Task: estimate the r2SCAN molecular dynamics result for one impact of a neutral 25 eV Ar atom on bare Si0.5Ge0.5(100), with buckled dimers (p(2×2)) (incident along the normal, aimed at a point 0.1 Å from the highest atom, which is Ge, on a line that passes 0.09 Å from Ge at the top and 1.84 Å from Ge 1.7 Å below the top, slab at 0 K, depths below the host's highest atom, negative above it) (remark: one trajectory, not a mean).
Answer: E_kin,proj(t = 1.2 fs) 25.00 eV, E_kin,proj(t = 7.1 fs) 24.87 eV, E_kin,proj(t = 13.1 fs) 24.10 eV, E_kin,proj(t = 19.2 fs) 20.54 eV, E_kin,proj(t = 26.6 fs) 4.02 eV and E_kin,proj(t = 31.3 fs) 0.23 eV

Q: What does r2SCAN+rVV10 give for wurtzite AlN with Ca on 2.08% of the cation sites and O on 2.08% of the anion sites (stress-free, one quasi-random Al47CaN47O cell) (remark: this method missed its lab check)?
A: The electromechanical coupling factor kt² is 7.4 %.

Task: estimate the harmonic transition-state theory on rev-vdW-DF2 result for SiIN(CH3)2* dissociation to N(CH3)2* and SiI* on the silicon-terminated hexagonal MoSi2(10-11) surface (remark: this method missed its lab check on barriers).
Answer: base-10 logarithm of the forward reaction rate constant in s⁻¹ at 200 °C 7.5, base-10 logarithm of the forward reaction rate constant in s⁻¹ at 300 °C 8.6, base-10 logarithm of the forward reaction rate constant in s⁻¹ at 400 °C 9.3 and log10 k_b (s⁻¹ per site, unit coverages) at 300 °C 7.3

Q: What does PBEsol on r2SCAN geometries give for Mo_Ag at the unstable stacking fault along the 1/6[11-2] slip path on (111) in Ag (Fm-3m) (remark: not checked against measurements; this method finds another magnetic state)?
A: The E_seg at the site nearest the fault plane, negative for binding is 0.070 eV and the segregation energy at the lowest-energy site near the fault (negative = bound) is 0.007 eV.

Task: estimate the RPBE//rev-vdW-DF2 result for the reaction CH3N(CH2)CH2C(CH2)O* → CH2N(CH2)CH2C(CH2)O* + H* on Cu(111) (remark: not checked against measurements).
Answer: reaction energy for separately adsorbed reactants and products 0.52 eV

Task: estimate the r2SCAN+rVV10 result for the reaction O-H* + MoO2Cl2 → O-MoO2Cl* + HCl (first ligand exchange) on OH-covered a-InGaZnO4 with 6.9 OH nm⁻² (1.16 nm² cell) (remark: one patch of a glass that a learned potential made).
Answer: TS distance between the H and Cl atoms that become bonded 1.46 angstrom, TS distance between the Mo and O atoms that become bonded 1.94 angstrom, d(O–H) at the TS (bond cleaved) 1.32 angstrom, d(Mo–Cl) at the TS (bond cleaved) 2.88 angstrom and lower bound on the imaginary vibrational wavenumber of the transition state 426 cm⁻¹

Q: What does B2GP-PLYP-D3(BJ)//ωB97X-D3(BJ) give for the gas-phase dissociative electron attachment e⁻ + VCl3(SMe) → VCl3 + SMe⁻ (remark: not checked against measurements)?
A: The thermochemical reaction threshold ΔE(0 K) is 0.98 eV.

Task: estimate the DFT-r2SCAN result for the Σ17 STGB with boundary plane (530) and tilt axis [001] in cubic-diamond Si (remark: from thin grains and few k-points, so it can be tenths of an eV off).
Answer: highest occupied level minus bulk valence band maximum -0.03 eV and lowest empty level referenced to the bulk CBM -0.02 eV

Task: estimate the r2SCAN+rVV10 result for layered hexagonal (held flat) GaN with Sc on 25% of the cation sites, with the dopants filling whole columns along c (stress-free, Ga36Sc12N48 cell) (remark: not checked against measurements).
Answer: energy difference from the wurtzite phase, E − E_wurtzite 278.2 meV per formula unit

Task: estimate the DFT-HSE06 result for the B-P pair (B(C)–P(Si)) in 3C-SiC (in its lowest form at each charge) (remark: not checked against measurements).
Answer: relaxation volume of the defect with charge 0 2.4 Å^3, dE_f/dε for biaxial strain in the (001) plane, tension positive, q = 0 -46 meV/%, strain sensitivity of the defect formation energy under [110] uniaxial tensile stress, signed minimum over orientations (q = 0) -25 meV/% and rate of change of the formation energy with uniaxial-stress tensile strain along [110], q = 0, highest value over orientations -23 meV/%

Task: estimate the r2SCAN with semicore states result for a Zn atom (bonded to 4 O at 1.95 to 2.06 Å) in amorphous In-Zn-O with In:Zn = 1:3 (defect-free, quenched sample 2) (remark: such values missed their lab check; a learned potential made the glass).
Answer: C_Q (e²qQ/h) of ⁶⁷Zn 23.4 MHz

Q: What does r2SCAN+rVV10//rev-vdW-DF2 give for the elementary step Ir(PF3)2* → Ir(PF3)* + PF3* on IrAl(110) with mixed Al/Ir termination (remark: this method puts whole depositions too far uphill)?
A: The reaction energy for separately adsorbed reactants and products is 0.05 eV.